First-principles data

HSE06 gives Al replacing In (Al_In) in ScIn2Hf4N7 (C2/m) (site fraction 1/4) a density of states within about 0.4 eV of the Fermi energy of 0.126 states/eV per atom.

PBEsol gives Pt5Ge (C2/m) a density of states within about 0.4 eV of the Fermi energy of 0.780 states/eV per atom, an arithmetic mean of the Voigt and Reuss shear moduli of 57.98 GPa, a Young's modulus (Voigt–Reuss–Hill average) of 161.5 GPa, a Hill-averaged Poisson ratio of 0.393, a polycrystalline longitudinal elastic wave velocity v_l of 4.129 km/s and a shear sound speed (polycrystalline) of 1.735 km/s.

AM05 gives V2Mo2Si7Ge (Cm) a density of states within about 0.4 eV of the Fermi energy of 0.321 states/eV per atom.

vdW-DF2 gives Ti6NbMoC4 (R3m) a density of states within about 0.4 eV of the Fermi energy of 0.761 states/eV per atom.

PBEsol gives neutral Ti on the Ru site (Ti_Ru) (next to 8 Ru and 4 Ti) in TiNbRu6 (P4/mmm) (supercell of 32 atoms) a density of states within about 0.4 eV of the Fermi energy of 1.119 states/eV per atom.

HSE06 gives Mg3AgIn12 (P4/mmm) a density of states within about 0.4 eV of the Fermi energy of 0.346 states/eV per atom.

HSE06 gives a neutral Pt vacancy (site 1 of 5) in VPt12Au3 (P4/mmm) (32-atom cell) a density of states within about 0.4 eV of the Fermi energy of 0.740 states/eV per atom.

BEEF-vdW gives a neutral Al vacancy (next to 4 Al, 2 Ru and 8 Ti) in Ti4TaRu3Al2 (P4mm) (40-atom cell) a density of states within about 0.4 eV of the Fermi energy of 0.843 states/eV per atom.

N12 gives Pd substituting for Ru in Ru2B3 (P63/mmc) (3.57% Pd) a density of states within about 0.4 eV of the Fermi energy of 0.241 states/eV per atom.

HSE06 gives Co replacing Ni (Co_Ni) in Y2NiZn (Fm-3m) (site fraction 1/8) a density of states within about 0.4 eV of the Fermi energy of 0.535 states/eV per atom.

HSE06+D3(BJ) gives HfTaSn2S8 (C2/m) a density of states within about 0.4 eV of the Fermi energy of 0.157 states/eV per atom.

HSE06+D3(BJ) predicts that Ta3NbMoS10 (R3m) has a density of states within about 0.4 eV of the Fermi energy of 0.448 states/eV per atom.